Simulation summary

Task: estimate the hybrid DFT (HSE06) result for HfTi2SiC4 (P3m1, trigonal) (+1.6% (0001) biaxial strain, out-of-plane dimension fixed).
Answer: computed lowest direct band-gap energy E_dir 1.674 eV